At the RPBE ΔSCF on r2SCAN+rVV10 geometries level, a surface Ta atom (bonded to 6 N; 2.9 Å below the surface's top heavy atom; one of 12 alike) of bare θ-TaN(0001), ending in Ta (remark: its lab check passed, but had no case like this; its calibration, in a metal, may not carry over) shows a core-level Ta 4f7/2 binding energy (from the Fermi level, calibrated to one measured line) of 23.20 eV.